- Ba₃Bi₂CdO₉ (P3̄m1): DFT-r2SCAN plasma energy ħω_p 1.18 eV, Fermi-surface rms average of v_F 2.80 ×10⁵ m/s, ρλ 143 ×10⁻¹⁶ Ω m², ħω_p,min 1.13 eV, largest principal plasma frequency 1.20 eV, ρλ product along the best axis 137 ×10⁻¹⁶ Ω m²
- Sc₃ZrAg₂ (P4/mmm): DFT-r2SCAN EFG tensor eigenvalue V_zz for Zr 3.12 ×10²¹ V/m², EFG asymmetry (Zr) 0.00, size of the Zr NMR quadrupolar coupling C_Q 13.3 MHz, frequency of the uppermost Zr NQR line 3.98 MHz, EFG tensor eigenvalue V_zz for Ag -2.01 ×10²¹ V/m², EFG asymmetry (Ag) 0.00
- Ba₃Ag₂In₉ (Immm): DFT-r2SCAN ρλ along the worst axis 49.3 ×10⁻¹⁶ Ω m²
- Mg₃MnN₄ (Pmn2₁): DFT-r2SCAN fractional change in magnetic moment per fractional change in volume 0.82, incompressibility K 133 GPa
- Ba₂RuRhGa₆ (Immm): DFT-r2SCAN ε′(633 nm) 7.3, imaginary part of the dielectric constant at a wavelength of 633 nm 21
- CsVO₂(SO₄) (Pbcm): DFT-r2SCAN d_NN(S–O) 1.44 Å, d_NN(V–O) 1.58 Å, d_NN(Cs–O) 3.08 Å
- CeYS₃ (Pnma): DFT-r2SCAN magnetic moment at the Ce site 0.97 μ_B
- Nb₁₂WSn₃ (Pmmm): DFT-r2SCAN number of electrons in occupied 5p states per Sn atom 2.8, barycentre of the filled part of the Sn 5p band referenced to the Fermi energy -3.24 eV
- YbGa₄ (C2/m): DFT-r2SCAN unscreened Drude ħω_p 3.52 eV, minimum unscreened plasma energy over polarizations 2.38 eV, energy of the lowest plasmon mode 13.64 eV, solar absorptance of an opaque sample 36 %, visible light transmittance of a 10 nm film 15 %, hyperbolic bandwidth 0.00 eV
- Na₄LiOsO₆ (C2/m): DFT-r2SCAN net spin moment 0.0 μB/atom
- Rb₂KAlP₂ (Ibam): r²SCAN+rVV10 EFG tensor eigenvalue V_zz for Rb -6.25 ×10²¹ V/m², EFG asymmetry (Rb) 0.84, size of the Rb NMR quadrupolar coupling C_Q 20.2 MHz, frequency of the uppermost Rb NQR line 11.2 MHz, EFG tensor eigenvalue V_zz for K -4.64 ×10²¹ V/m², EFG asymmetry (K) 0.23
- Sr₄Pd₃Bi₈ (P4̄m2): r²SCAN+rVV10 ΔH_f -0.6 eV/atom
- CaRuAsF (P4/nmm): DFT-HSE06 calculated electronic band gap 0.0 eV
- La₄As₃Se (Pmmm): r²SCAN+rVV10 hyperbolic bandwidth 0.00 eV, mean imaginary dielectric constant ε₂ due to interband transitions at wavelengths of 800 to 2500 nm 0.81
- Rb3CaSn2Br9 (P-3m1): r²SCAN+rVV10 ΔH_f -1.6 eV/atom
- NiPd3Zn4 (I4/mmm): DFT-r2SCAN ρλ along the worst axis 17.4 ×10⁻¹⁶ Ω m²
- Ra₃MnSn₂O₉ (P3̄m1): r²SCAN+U EFG tensor eigenvalue V_zz for Mn 0.26 ×10²¹ V/m², EFG asymmetry (Mn) 0.04, size of the Mn NMR quadrupolar coupling C_Q 2.09 MHz, frequency of the uppermost Mn NQR line 0.627 MHz, EFG tensor eigenvalue V_zz for Sn -0.26 ×10²¹ V/m², EFG asymmetry (Sn) 0.05
- Sr₃Ga₂O₆ (I4/mmm): DFT-r2SCAN m_e* (∥ ab) 0.32 m_0, electron effective mass along [001] 0.89 m_0
- TiNbMoMn (F4̄3m): DFT-r2SCAN d_NN(Nb–Mo) 2.73 Å, d_NN(Ti–Mn) 2.73 Å, d_NN(Ti–Mo) 2.73 Å
- Ti₆AlBi₂ (P6̄2m): DFT-r2SCAN ρλ along the worst axis 221 ×10⁻¹⁶ Ω m²
- Mg₂Cr₂O₇ (C2/m): r²SCAN+U energy above the convex hull 80 meV atom⁻¹, crystallographic density D_x 3.41 g/cm3
- K₆CrP₄ (P6₃mc): r²SCAN+rVV10 EFG tensor eigenvalue V_zz for Cr 0.055 ×10²¹ V/m², EFG asymmetry (Cr) 0.00, size of the Cr NMR quadrupolar coupling C_Q 0.201 MHz, frequency of the uppermost Cr NQR line 0.100 MHz
- Pd4S (P-421c): DFT-r2SCAN ε′(633 nm) -0.16, imaginary part of the dielectric constant at a wavelength of 633 nm 15
- Zn₂AlTe₄ (P4̄2m): r²SCAN+rVV10 average Bader volume of Zn 16.8 Å3, average Bader volume of Al 8.4 Å3, average Bader volume of Te 41.4 Å3